- Fe12PtPd3 (space group Im-3m), neutral Pd antisite on the Fe site (Pd_Fe), 32-site supercell: DFT (PBEsol) mean density of states in a window of roughly ±0.4 eV centred on EF 1.162 states/eV per atom, spin polarization ratio near the Fermi energy -39.67 %, net spin magnetic moment per cell 64.58 μ_B, highest spin magnetic moment among all atomic sites 2.742 μ_B
- Ba3CaAu (space group Pm-3m), neutral Ba self-interstitial (Ba_i), 35-site supercell: MS-B86bl (remark: doubtful: a label or description may not fit the structure that was computed) mean density of states in a window of roughly ±0.4 eV centred on EF 1.244 states/eV per atom
- NiAuAgIn2 (space group P3m1), neutral Ag antisite on the In site (Ag_In) (next to 3 Ag, 3 Au, 3 In and 2 Ni), 30-site supercell: r2SCAN meta-GGA mean density of states in a window of roughly ±0.4 eV centred on EF 0.469 states/eV per atom
- Hf5Te8 (space group C2/m): r2SCAN meta-GGA mean density of states in a window of roughly ±0.4 eV centred on EF 0.449 states/eV per atom
- BaPt2CuGa4 (space group R-3m): HISS mean density of states in a window of roughly ±0.4 eV centred on EF 0.335 states/eV per atom
- fluorite-type NiSi2: OFR2 mean density of states in a window of roughly ±0.4 eV centred on EF 0.287 states/eV per atom
- WMoCu2Al8 (space group P312): r2SCAN+SOC mean density of states in a window of roughly ±0.4 eV centred on EF 0.537 states/eV per atom
- NiAl2O4 (space group Fd-3m), Mo replacing Ni (Mo_Ni), 1 of 4 replaced: rev-vdW-DF2 mean density of states in a window of roughly ±0.4 eV centred on EF 0.507 states/eV per atom, spin polarization ratio near the Fermi energy -61.59 %, net spin magnetic moment per cell 4.319 μ_B, highest spin magnetic moment among all atomic sites 1.286 μ_B
- Fe2GeSi (space group P4/mmm), Al replacing Si (Al_Si), 1 of 8 replaced: r2SCAN meta-GGA (remark: doubtful: the average over energy may be far from the value at the Fermi level itself, and can even change the other way) mean density of states in a window of roughly ±0.4 eV centred on EF 0.219 states/eV per atom
- AuInBi (space group P3m1): r2SCAN+SOC mean density of states in a window of roughly ±0.4 eV centred on EF 0.390 states/eV per atom
- Sr4Pd6Cu2SnSb7 (space group Imm2), long dopant–dopant distance: r2SCAN+rVV10+SOC mean density of states in a window of roughly ±0.4 eV centred on EF 0.390 states/eV per atom
- Y4AsP2 (space group P2_1/m), Zr replacing Y (Zr_Y) (next to 4 P), 1 of 16 replaced: rev-vdW-DF2 mean density of states in a window of roughly ±0.4 eV centred on EF 0.592 states/eV per atom
- Pt2PdAl (space group P4/mbm): MS-PBEl mean density of states in a window of roughly ±0.4 eV centred on EF 0.628 states/eV per atom
- LaAuGe (space group P-6m2): r2SCAN meta-GGA mean density of states in a window of roughly ±0.4 eV centred on EF 0.554 states/eV per atom
- TaIr2Cu (space group P4/mmm), neutral Ta-on-Cu antisite, 32-atom cell: DFT (PBEsol) mean density of states in a window of roughly ±0.4 eV centred on EF 0.428 states/eV per atom
- Si4CGe3 (space group Pmm2), Pb replacing Si (Pb_Si) (site 8 of 8), x_Pb = 12.5%: DFT-LDA mean density of states in a window of roughly ±0.4 eV centred on EF 0.142 states/eV per atom
- Zr2ZnSi (space group C2), Hf substituting for Zr (next to 3 Si and 4 Zn), 1 in 14: SOGGA mean density of states in a window of roughly ±0.4 eV centred on EF 0.653 states/eV per atom
- Sc5Al3 (space group C2/m), Zn substituting for Al (next to 12 Sc), 1 in 12: r2SCAN meta-GGA mean density of states in a window of roughly ±0.4 eV centred on EF 0.947 states/eV per atom
- Al8C3N4 (space group R-3m), Br substituting for N (site 2 of 2), 8.33% Br: HSE06 hybrid DFT mean density of states in a window of roughly ±0.4 eV centred on EF 0.026 states/eV per atom
- Y3Rh2 (space group R-3): OFR2 mean density of states in a window of roughly ±0.4 eV centred on EF 0.710 states/eV per atom
- ZrIrGe (space group Pnma): HSE06 hybrid DFT mean density of states in a window of roughly ±0.4 eV centred on EF 0.435 states/eV per atom, GH 105.8 GPa, E_VRH 270.7 GPa, Voigt-Reuss-Hill Poisson ratio ν_VRH 0.280, longitudinal wave speed cL in a polycrystal 5.399 km s⁻¹, polycrystalline transverse sound velocity 2.987 km s⁻¹
- SnGe4Si9 (space group R3m), neutral Si antisite on the Ge site (Si_Ge) (next to 1 Si and 3 Sn), 42-site supercell: r2SCAN+SOC mean density of states in a window of roughly ±0.4 eV centred on EF 0.063 states/eV per atom
- ScTaAl4 (space group F-43m), neutral Ta vacancy, 24-atom cell: r2SCAN meta-GGA (remark: doubtful) mean density of states in a window of roughly ±0.4 eV centred on EF 0.248 states/eV per atom
- NbAu2Ag (space group Cm), neutral Au self-interstitial (Au_i), 36-site supercell: HSE06 hybrid DFT mean density of states in a window of roughly ±0.4 eV centred on EF 0.393 states/eV per atom
- Ti2Si3Nb2C7 (space group Cm), Mo substituting for Nb (site 2 of 2), 1 in 6: r2SCAN meta-GGA mean density of states in a window of roughly ±0.4 eV centred on EF 0.297 states/eV per atom
- Ir3PtGe4 (space group Pm), Ru replacing Ir (Ru_Ir) (site 1 of 3), 1 of 12 replaced: r2SCAN+SOC mean density of states in a window of roughly ±0.4 eV centred on EF 0.385 states/eV per atom
- Ba2Al3 (space group P-1), neutral Al monovacancy (V_Al) (site 2 of 2), 30-site supercell: r2SCAN meta-GGA mean density of states in a window of roughly ±0.4 eV centred on EF 0.563 states/eV per atom
- Sr2PtPd3 (space group R-3m): HISS mean density of states in a window of roughly ±0.4 eV centred on EF 0.247 states/eV per atom
- In5Sn2 (space group C2/m): optB88-vdW mean density of states in a window of roughly ±0.4 eV centred on EF 0.485 states/eV per atom
- Hf2Zn3In (space group Fmmm), neutral Zn monovacancy (V_Zn) (next to 6 Hf, 3 In and 2 Zn), 36-site supercell: r2SCAN+rVV10+SOC mean density of states in a window of roughly ±0.4 eV centred on EF 0.485 states/eV per atom
- Pd4Ag (space group C2/m), Cu replacing Pd (Cu_Pd) (next to 4 Ag and 8 Pd), 1 of 28 replaced: DFT (PBEsol) (remark: doubtful: it relaxed to a cell whose proportions differ from the given one's by over 8%) mean density of states in a window of roughly ±0.4 eV centred on EF 1.364 states/eV per atom
- Sc4PdPt17Bi2 (space group I4mm): BEEF-vdW mean density of states in a window of roughly ±0.4 eV centred on EF 0.523 states/eV per atom